DFT results

1. alpha-alumina, point defect C_{O}, relaxed off-site C, interstitial–vacancy-like configuration, defect charge +4: DFT (PBEsol) d(C–O) for the 2 closest O neighboring C or its starting site 1.32 Å, spring constant for stretching between carbon and each of the 2 closest oxygen atoms adjacent to it or to its initial position 29.5 eV/Å², d(C–Al) for the 2 closest Al neighboring C or its starting site 2.84 Å, spring constant for stretching between carbon and each of the 2 closest aluminum atoms adjacent to it or to its initial position 0.6 eV/Å², C···Al contact distance for the 3rd to 4th closest of the Al atoms adjacent to C or to its site before relaxation 2.86 Å, k_stretch(C–Al) for the 3rd–4th closest Al to C among those adjacent to it or to its initial site 0.5 eV/Å²
2. baddeleyite-type hafnium oxide, point defect C_{Hf}, relaxed off-site C, interstitial–vacancy-like configuration, defect charge -4: DFT (PBEsol) distance r(C–O) to the 5th nearest O (counting atoms neighbouring C or its site before relaxation) 3.45 Å, C–O stretching force constant for the 5th nearest O among the neighbors of C and of its initial site -0.5 eV/Å², distance r(C–O) to the 6th nearest O (counting atoms neighbouring C or its site before relaxation) 4.15 Å, C–O stretching force constant for the 6th nearest O among the neighbors of C and of its initial site 0.0 eV/Å², distance r(C–O) to the 7th nearest O (counting atoms neighbouring C or its site before relaxation) 4.46 Å, C–O stretching force constant for the 7th nearest O among the neighbors of C and of its initial site -0.1 eV/Å²
3. corundum-type gallium oxide, point defect C_{O}, relaxed off-site C, interstitial–vacancy-like configuration, defect charge +4: DFT (r2SCAN) d(C–O) for the 2 closest O neighboring C or its starting site 1.32 Å, spring constant for stretching between carbon and each of the 2 closest oxygen atoms adjacent to it or to its initial position 28.2 eV/Å², d(C–Ga) for the 2 closest Ga neighboring C or its starting site 2.79 Å, spring constant for stretching between carbon and each of the 2 closest gallium atoms adjacent to it or to its initial position 0.1 eV/Å², C···Ga contact distance for the 3rd to 4th closest of the Ga atoms adjacent to C or to its site before relaxation 3.05 Å, k_stretch(C–Ga) for the 3rd–4th closest Ga to C among those adjacent to it or to its initial site 0.4 eV/Å²
4. wurtzite beryllium oxide (P63mc), point defect C_{Be}, net charge +2 e: DFT (r2SCAN) shortest C–O distance around C (×3) 1.42 Å, C–O bond-stretching force constant (3 nearest O neighbours) 9.3 eV/Å², distance between C and its 4th closest O neighbour 1.43 Å, k_stretch(C–O) for the 4th nearest O 8.4 eV/Å²